{"compound": "bixbyite indium(III) oxide", "system": "interstitial Ni atom, charge +2, 2 unpaired electrons", "method": "r²SCAN", "shortest Ni–O distance around Ni (×3) [Å]": 2.08, "longitudinal force constant ΦL(Ni–O) for the 3 O atoms nearest to Ni [eV/Å²]": 3.0, "nickel–oxygen separation for the 4th to 6th closest neighbouring oxygen atoms [Å]": 2.25, "Ni–O stretching force constant for the 4th to 6th nearest O atoms [eV/Å²]": -0.1, "shortest Ni–In interatomic distance [Å]": 2.58, "spring constant for stretching between nickel and the closest indium atom [eV/Å²]": 5.7}